Ca3Fe2Si3O12 [Ia-3d]; r2SCAN+U; highest mode slope: 4.9 cm-1/GPa; highest mode Gruneisen parameter: 0.76; least Gruneisen parameter of modes from 50 cm-1: 0.47; bulk modulus: 155 GPa; vs observed: bulk modulus = 159 GPa (garnet, 300 K, natural sample, K' fixed at 4, high-pressure compression)
KZnBe3F9 [No. 188]; r2SCAN; computed least direct gap: 7.03 eV
YCo3O6 [No. 12], hole-type charge carriers; r2SCAN+U + spin-orbit coupling; Seebeck coefficient at 600 K (doping 1e+18 per cm³): 815 μV/K; Seebeck coefficient at 600 K (doping 1e+19 per cm³): 617 μV/K; Seebeck coefficient at 600 K (doping 1e+20 per cm³): 418 μV/K; Seebeck coefficient at 600 K (doping 1e+21 per cm³): 220 μV/K
CaHfGe2O7 [C2]; r2SCAN; largest Pockels coefficient: 6.83 pm/V; largest n3r: 41.8 pm/V; largest n3r over the permittivity along the field: 1.96 pm/V